DFT results

1. a Si vacancy near the interface of SiO2 on 4H-SiC(11-20), 0.7 Å into the 4H-SiC from interface 2, at a site bonded to 3 C + 1 O: hybrid DFT (HSE06) (remark: one site in one model; the defect moves or rebonds away from this site; includes a wider rearrangement of the stack; its rebonding leaves an atom further out short of a bond; this method missed its lab check; includes rebonding) mass-weighted distortion ΔQ (+1/-1) 21.7 amu^½ Å
2. an extra Cl atom in amorphous Ta4N5, in one cell, at the most stable site, with nearby atoms Ta 2.43, Ta 2.57, Ta 2.72, Ta 3.11 Å away, without zero-point energy: PBEsol on rescaled r2SCAN geometries (remark: not checked against measurements; a cell of the glass isn't fully settled; a most stable site has a host atom moved to another place, and a lower one may have been missed; a learned potential made the glass) solution energy per atom at the most stable site relative to Cl2 gas -1.15 eV
3. outward diffusion of F at the Ni/Si-terminated NiSi(111) surface, axes b < a < c, the most weakly bound atom of an adsorbed layer of 5.2 F atoms/nm² (4 per cell), with the others left on the surface, from its most stable site up to 2.15 Å deep to that on the surface: r2SCAN+rVV10 on rescaled rev-vdW-DF2 geometries (remark: not checked against measurements; metastable, as a structure with another adatom moved lies lower; a whole plane shifted sideways, so it may depend on the slab's size; the saddle leads to a state with another adatom moved) effective barrier for the overall process, ZPE not included 0.36 eV
4. InAlP2 in P-4m2, Cr on In's site, with the pure elements as reservoirs: rev-vdW-DF2 with HSE06 band edges (remark: not checked against measurements) defect formation enthalpy with the Fermi energy at midgap 1.12 eV, favored charge state for the Fermi level at the gap center 0.00 e
5. GaP(110), otherwise clean, reaction Cl* + H* → HCl(g) (recombinative desorption) at two top atoms that face each other across a trough (Ga-Cl and P-H), 1.25 nm² cell: HSE06-D3(BJ)//r2SCAN+rVV10 (remark: its k-points omit Γ, so the gap may be too wide; the saddle may be that of another motion) theoretical transition-state bandgap of the thin slab with surface states included 2.37 eV
6. amorphous InGaZnO_x (In/Ga/Zn molar ratio 1/4/1), Ga atom (bonded to 5 O at 1.88 to 2.12 Å), defect-free, quenched sample 4: HSE06 on r2SCAN geometries (remark: such values missed their lab check; a learned potential made the glass; the sign means little, as η is near 1) ⁷¹Ga C_Q -10.3 MHz
7. gaseous RhCp(NCMe)⁺, doublet, rearranged, cation of: (acetonitrile)(cyclopentadienyl)rhodium: ωB97X-D3(BJ) q_Hirshfeld(Rh) 0.47 e, Hirshfeld Nα − Nβ for the Rh atom 0.70
8. GaN, Si(Ga)–Sc(Ga) center, charge +1, C1 symmetry, local vibrational mode: the 6th highest of 7, in a phonon gap: DFT (r2SCAN) (remark: its lab check passed, but had no case like this) harmonic vibrational frequency shift on substituting ³⁰Si for the defect's ²⁸Si -5.6 cm-1